Computed values

Pb6La2HfSn2Te13 in P-1
functional: r²SCAN+rVV10
density: 6.98 g/cm³
energy above competing phases: 59 meV/atom
cohesive energy: 3.80 eV/atom

Na4CuCl5 in C2/m
functional: r2SCAN
density: 2.48 g/cm³
energy above competing phases: 26 meV/atom
cohesive energy: 3.24 eV/atom